Simulation summary

Q: What does harmonic transition-state theory on optB88-vdW//rev-vdW-DF2 give for the reaction Ru(Me-amd)2(CO)2* → Ru(Me-amd)(CO)2* + Me-amd* on Ru(0001) precovered with 10.1 H per nm² (1.59 nm² cell, Me-amd: N,N'-dimethylacetamidinate) (remark: the same calculation in rev-vdW-DF2 missed its lab check on clean surfaces' barriers; the search may have missed a lower arrangement of the layer; DFT didn't follow the whole path; may be too fast, as any rise to the separated fragments isn't counted)?
A: The log10 of the forward rate constant in s⁻¹ (200 °C) is 11.0, the log10 of the forward rate constant in s⁻¹ (300 °C) is 11.4, the log10 of the forward rate constant in s⁻¹ (400 °C) is 11.7 and the log10 of the reaction probability per collision from the gas (300 °C, if the layer doesn't block it) is 0.0.

Q: What does harmonic transition-state theory on r2SCAN+rVV10//rev-vdW-DF2 give for CH2CNCH* + O* → CH2CNC* + OH* on Ir(111) (remark: the same calculation in rev-vdW-DF2 missed its lab check on barriers)?
A: The log10 of the forward rate constant in s⁻¹ (200 °C, per site at unit coverages) is -0.2, the log10 of the forward rate constant in s⁻¹ (300 °C, per site at unit coverages) is 2.1, the log10 of the forward rate constant in s⁻¹ (400 °C, per site at unit coverages) is 3.8 and the log10 of the backward rate constant in s⁻¹ (300 °C, per site at unit coverages) is 4.1.

Q: What does harmonic transition-state theory on RPBE//rev-vdW-DF2 give for the reaction Mo((CH3)3CN)2(N(CH3)2)2* → Mo(CH3C(CH2)(CH3)N)((CH3)3CN)(N(CH3)2)2* + H* on Mo(110)?
A: The log10 of the forward rate constant in s⁻¹ (200 °C) is 4.1, the log10 of the forward rate constant in s⁻¹ (300 °C) is 5.6, the log10 of the forward rate constant in s⁻¹ (400 °C) is 6.7, the log10 of the backward rate constant in s⁻¹ (300 °C, per site at unit coverages) is 4.1 and the log10 of the reaction probability per collision from the gas (300 °C) is -14.0.

Task: estimate the harmonic transition-state theory on r2SCAN+rVV10//rev-vdW-DF2 result for the reaction Rh(acac)* + H* → Rh* + Hacac* on Rh(111) (Hacac: acetylacetone (enol), acac: acetylacetonate) (remark: the same calculation in rev-vdW-DF2 missed its lab check on barriers; the saddle is only one stage's, and another may be higher; DFT didn't follow the whole path; the slab's lower magnetic state isn't used).
Answer: log10 of the forward rate constant in s⁻¹ (200 °C, per site at unit coverages) 0.0, log10 of the forward rate constant in s⁻¹ (300 °C, per site at unit coverages) 2.3, log10 of the forward rate constant in s⁻¹ (400 °C, per site at unit coverages) 3.8 and log10 of the backward rate constant in s⁻¹ (300 °C, per site at unit coverages) 6.9